Calculated properties

Within DFT-r2SCAN, Al-vacancy defect near the interface between Al2O3 and Al0.25Ga0.75N(0001) (4.1 Å into the Al0.25Ga0.75N from interface 2 (N-face (000-1) Al0.25Ga0.75N against Al2O3), site bonded to 4 N) (remark: one site in one model; a metastable level in HSE06; the defect moves or rebonds away from this site; the same calculation in HSE06 missed its lab check) is found to have a (+3/+2) charge transition level above the VBM of Al0.25Ga0.75N of 0.50 eV.
near-interface V_O, SiO2 on the polar faces of Al0.25Ga0.75N (a-SiO2, 5.6 Å from interface 1 on metal-polar Al0.25Ga0.75N(0001), site with 2 Si neighbours) was studied in HISS (remark: one site in one model; not converged with the cell's size; the same calculation in HSE06 missed its lab check), where its (+2/+1) charge transition level above the VBM of Al0.25Ga0.75N equals 3.38 eV and its (+1/0) charge transition level above the VBM of Al0.25Ga0.75N equals 3.34 eV.